Calculated properties

Crystal; Symmetry; System; Method; Result
Ba8Mg; I4/mmm; -; r²SCAN; "logarithmic volume derivative of the magnetic moment 0.80; bulk modulus (K) 8.7 GPa"
In2HfI6; R-3; -; HSE06; "theoretical minimum direct energy gap 2.57 eV; theoretical SOC-corrected band gap 2.36 eV; theoretical minimum direct band gap with spin-orbit coupling 2.49 eV"
Pt6Ga8Ge; R-3; -; r²SCAN; "wavelength of the dip in reflectivity 700 nm; reflectance at the dip minimum 54 %"
SrZrRuO6; P-31c; -; r²SCAN; "mean Sr Bader volume 17.7 Å^3; mean Zr Bader volume 10.2 Å^3; mean Ru Bader volume 9.3 Å^3; mean O Bader volume 15.5 Å^3"
NaGdTe4; P4/nbm; -; HSE06; theoretical minimum direct energy gap 0.78 eV
AgMnF6; I4/mmm; -; r2SCAN+U; "∂E_g/∂p -67.8 meV/GPa; theoretical volume deformation potential of the band gap a_V 4.56 eV; theoretical slope of the minimum direct gap vs. ln(V/V_0) 4.36 eV; logarithmic volume derivative of the magnetic moment -0.01; bulk modulus (K) 67.3 GPa"
Y8Sn3BiTe4; R-3m; -; r2SCAN+rVV10; "Te 5p electron count per atom (filled states) 4.6; E_F-referenced center of mass of the occupied Te 5p partial DOS -4.03 eV"
C12H10Cu3I3N6; P-1; -; r2SCAN+SOC; r2SCAN+SOC band gap 1.58 eV
Ir2CrGa; P4/mmm; 193Ir Mössbauer spectrum; r²SCAN; isomer shift at Ir nuclei with respect to a metallic Ir absorber 0.14 mm/s
LaNi2Al2; P4/nmm; -; r²SCAN; "La 5d partial density of states at the Fermi level per eV per La atom 0.92; La 4f partial density of states at the Fermi level per eV per La atom 0.079; Ni 3d partial density of states at the Fermi level per eV per Ni atom 0.53; Al 3p partial density of states at the Fermi level per eV per Al atom 0.65"
ScTaRh2Sb2; Pmn2_1; -; r²SCAN; "minimum tantalum–rhodium bond distance d_min 2.52 Å; minimum rhodium–antimony bond distance d_min 2.63 Å; minimum scandium–rhodium bond distance d_min 2.72 Å"
La2CoP; Amm2; -; r²SCAN; "intensity reflection coefficient at 450 nm 40 %; intensity reflection coefficient at 550 nm 46 %; intensity reflection coefficient at 633 nm 47 %; intensity reflection coefficient at 650 nm 48 %"
GdFeON; Pca2_1; -; r²SCAN; "Gd 5d electron count per atom (filled states) 1.3; normalized first moment of the occupied Gd 5d projected density of states about the VBM -3.97 eV; Gd 4f electron count per atom (filled states) 7.1; normalized first moment of the occupied Gd 4f projected density of states about the VBM -4.07 eV; Fe 3d electron count per atom (filled states) 6.3; normalized first moment of the occupied Fe 3d projected density of states about the VBM -2.76 eV"
CaZn5Al2; Immm; -; r²SCAN; "minimum zinc–aluminum bond distance d_min 2.50 Å; minimum calcium–aluminum bond distance d_min 3.24 Å"
TiMn2Al5; I4/mmm; -; r²SCAN; bulk elastic modulus 112 GPa
RhPt5B3; C2/m; -; r²SCAN; "unscreened free-electron (Drude) plasma energy 4.60 eV; unscreened plasma energy (minimum over polarisation directions) 3.16 eV; lowest plasmon frequency 21.35 eV; solar absorptance at zero transmittance 46 %; visible light transmittance of a 10 nm film 32 %; width of the photon-energy range with hyperbolic dispersion 0.00 eV"
CsAgLaBr5; C2/c; -; r2SCAN+rVV10; "minimum silver–bromine bond distance d_min 2.69 Å; minimum lanthanum–bromine bond distance d_min 2.92 Å; minimum cesium–bromine bond distance d_min 3.52 Å"
TiSe; Pnma; -; r²SCAN; "solar absorptance at zero transmittance 51 %; visible light transmittance of a 10 nm film 32 %; width of the photon-energy range with hyperbolic dispersion 0.00 eV; interband ε_2 averaged over 800–2500 nm 30"
Y4AuInO; Cmcm; -; r²SCAN; "minimum yttrium–oxygen bond distance d_min 2.35 Å; minimum yttrium–gold bond distance d_min 2.81 Å; minimum yttrium–indium bond distance d_min 3.01 Å"
CaPt6Ga4; P-6m2; -; r²SCAN; volume per atom 16.4 Å3/atom
BaCuBi2; P4/nmm; -; r2SCAN+rVV10; "unscreened free-electron (Drude) plasma energy 4.90 eV; unscreened plasma energy (minimum over polarisation directions) 1.41 eV; lowest plasmon frequency 11.60 eV; solar absorptance at zero transmittance 45 %; visible light transmittance of a 10 nm film 57 %; width of the photon-energy range with hyperbolic dispersion 0.65 eV"
Y2Ti4O11; C2/c; -; r²SCAN; splitting of the top two valence bands 0.00 eV
Na2NpGeTe4; P2/m; -; HSE06; theoretical energy gap 0.72 eV
ScHfFeCu; P4mm; -; r²SCAN; volume per atom 16.4 Å3/atom
Mn2OF3; Cmcm; -; r2SCAN+U; magnetization 1.46 T
TlMgInBr6; P312; -; r2SCAN+rVV10; "minimum magnesium–bromine bond distance d_min 2.67 Å; minimum indium–bromine bond distance d_min 2.69 Å; minimum thallium–bromine bond distance d_min 3.25 Å"
Tl3La2NdTe6; C2/m; -; r2SCAN+rVV10; "mean Tl Bader volume 32.7 Å^3; mean La Bader volume 23.8 Å^3; mean Nd Bader volume 21.8 Å^3; mean Te Bader volume 45.8 Å^3"
Y6Bi2SbSe3; C2/m; -; r2SCAN+rVV10; elastic modulus c46 -11.4 GPa
SrNi3Au2; P6/mmm; -; r²SCAN; "Ni 3d electron count per atom (filled states) 8.9; E_F-referenced center of mass of the occupied Ni 3d partial DOS -1.50 eV; Au 5d electron count per atom (filled states) 9.7; E_F-referenced center of mass of the occupied Au 5d partial DOS -5.02 eV"
NiCu6Au5; Cmmm; -; r²SCAN; formation enthalpy -0.03 eV per atom
NaScNp2O8; Cmmm; -; r2SCAN shifted to the HSE06 gap; "direct absorption onset at α = 1 μm⁻¹ 3.84 eV; theoretical absorption edge offset above E_g 0.71 eV; direct absorption onset at α = 10 μm⁻¹ 4.20 eV; direct absorption coefficient at 589 nm 0.00 per μm; ideal solar conversion efficiency of a 0.5 micron thick PV cell without phonon-assisted absorption 0.7 %"
YNiRhGe2; P4/nmm; -; r²SCAN; "Y 4d partial density of states at the Fermi level per eV per Y atom 0.48; Rh 4d partial density of states at the Fermi level per eV per Rh atom 0.27; Ni 3d partial density of states at the Fermi level per eV per Ni atom 0.35; Ge 4s partial density of states at the Fermi level per eV per Ge atom 0.035; Ge 4p partial density of states at the Fermi level per eV per Ge atom 0.20"